{"formula": "NiPdCaP2", "sg": "I-4m2", "case": "under uniaxial strain of +2.4% in the [001] direction", "xc": "PBEsol+DMFT", "largest long-lived d-shell local moment in the paramagnetic state [Bohr magnetons]": 0.113, "largest instantaneous d-shell magnetic moment [Bohr magnetons]": 0.976, "mass enhancement factor": 1.260}
{"formula": "Ni3Ir3CrV", "sg": "P-6m2", "xc": "PBEsol+DMFT", "largest long-lived d-shell local moment in the paramagnetic state [Bohr magnetons]": 1.247, "largest instantaneous d-shell magnetic moment [Bohr magnetons]": 2.420, "mass enhancement factor": 1.719}